bare Ru(0001) surface, ordered monolayer of the thiol C11H22S (R-SH → RS* + ½ H2, R = undec-10-enyl), 4.54 × 10¹⁴ molecules/cm², 2 per cell; optB88-vdW on rev-vdW-DF2 geometries (remark: not checked against measurements; noisy by about 0.05 eV); work function of the uncoated surface 5.32 eV
bare Co(0001) surface, ordered monolayer of the phosphonic acid C8H19O3P (R-PO(OH)2 → RPO3* + H2, R = octyl), 4.76 × 10¹⁴ molecules/cm², 1 per cell; optB88-vdW on rev-vdW-DF2 geometries (remark: not checked against measurements; noisy by about 0.05 eV); work function of the uncoated surface 5.24 eV